MoTi₂C₃ (Pnma)
functional: DFT-LDA
DOS within ~0.4 eV of EF: 0.346 states/eV per atom

Al₂GaAuLa (Imm2)
functional: HSE03
DOS within ~0.2 eV of EF: 0.223 states/eV per atom

Ga₄In₃P₅As₂ (Cm), neutral Ga-on-P antisite defect (site 2 of 5), 42-site supercell
functional: hybrid DFT (HSE06)
remark: doubtful
calculated widest band gap in the vicinity of the Fermi level: 0.801 eV

Cu₃ZnS₄ (P4̄3m)
functional: PET-OMAD-S (machine-learned potential)
bulk modulus K: 88 GPa

MnFe3Si8 (P4/mmm), As substituting for Si (site 1 of 4), 6.25% As
functional: DFT (r2SCAN)
remark: doubtful: the cell isn't fully relaxed
DOS within ~0.4 eV of EF: 0.341 states/eV per atom
electron spin polarization in an energy window around EF: 29.68 %
total magnetic moment per cell: 1.889 μ_B
largest local magnetic moment (spin contribution): 0.367 μ_B

Zr₃B₄ (Immm), (100) facet, 8.0 Å thin film
functional: r²SCAN+rVV10
WF: 3.48 eV

Zn₂AgZr₃ (P4/mmm)
functional: hybrid DFT (HSE06)
remark: doubtful: it relaxed to a cell whose proportions differ from the given one's by over 8%
DOS within ~0.4 eV of EF: 0.528 states/eV per atom

Cu₄AgNi₃ (Pmm2), In-on-Ag substitution, 1/4 substitution
functional: DFT (r2SCAN)
lattice constant a: 2.590 Å
lattice constant b: 7.105 Å
lattice parameter c: 5.160 Å
average distance from the impurity site to the 12 nearest atoms: 2.636 Å
relative change in volume per atom: 0.702 %

Ti₃ZrSb₂P₂ (P3m1), neutral P monovacancy (next to 6 Ti), 32-site supercell
functional: optB88-vdW
DOS within ~0.4 eV of EF: 0.591 states/eV per atom

ZrTaNbN (P4/nmm)
functional: DFT (r2SCAN)
DOS within ~0.4 eV of EF: 0.636 states/eV per atom
mixing enthalpy with respect to P4/nmm ZrNb₂N and P4/nmm ZrTa₂N: -1.551 meV atom⁻¹

Ba₃SiO (I4/mcm)
functional: hybrid DFT (HSE06)
heat of formation: -1.29 eV per atom

UHg2 (P6/mmm), (10-10) surface, 13.2 Å film
functional: DFT (r2SCAN)
magnetic moment: 1.25 Bohr magnetons per atom

VZrTe₄ (P2/m), 2D form, 1 monolayer
functional: HSE06+D3(BJ)
magnetic moment: 0.27 Bohr magnetons per atom

Ir₃Co₅Rh (Imm2)
functional: MACE-MPA-0 (machine-learned potential)
volume: 12.7 Å3/atom

ZnHg₇Se₃Te₅ (Cm), neutral Hg monovacancy (site 4 of 7), 48-site supercell
functional: DFT (PBEsol)
calculated occupied-unoccupied gap: 0.000 eV

W₄TaS₈Se₂ (Cm), 2D form, 2-layer-thick film
functional: optB88-vdW
calculated bandgap energy: 0.00 eV

Ta5WMo4 (P4/mmm), (110) surface, 9.0 Å film
functional: r²SCAN+D3(BJ)
surface energy γ: 3.39 J/m²

SnHfS₂Te₂ (P3m1)
functional: r²SCAN+D3(BJ)
DOS within ~0.4 eV of EF: 0.250 states/eV per atom

CoIr₂ (C2/m), (100) facet, 18.6 Å thin film
functional: r²SCAN+rVV10
calculated bandgap energy: 0.00 eV

Ru₂B₃ (P6₃/mmc), Ge-on-Ru substitution, 1/16 substitution
functional: r²SCAN+D3(BJ)
substitutional energy: 5.18 eV

Ta₃C₂ (R3̄c), (101̄1) facet, 4.5 Å thin film
functional: DFT (r2SCAN)
DOS within ~0.2 eV of EF: 0.567 states/eV per atom

Ni₂Si (P4/nmm)
functional: DFT (PBEsol)
DOS within ~0.2 eV of EF: 0.234 states/eV per atom

In₃CuAu₂Y₂Ca (Amm2), (110) facet, 3.6 Å thin film
functional: DFT-LDA
DOS within ~0.2 eV of EF: 0.821 states/eV per atom

MoV₃ (Cmcm), (001) facet, 8.6 Å thin film
functional: hybrid DFT (HSE06)
WF: 4.88 eV